formula, space group, system, method, "shortest Ba–Sb separation, defect charge +1 [Å]", off-center displacement of Ba (charge state +1) [Å], "shortest Ba–Sb separation, defect charge 0 [Å]", off-center displacement of Ba (charge state 0) [Å], "shortest Ba–Sb separation, defect charge -1 [Å]", off-center displacement of Ba (charge state -1) [Å]
GaAlSb2, P-4m2, "Ba on Al's site, an ordered alloy", DFT-HSE06, 3.12, 1.27, 3.18, 1.18, 3.16, 1.32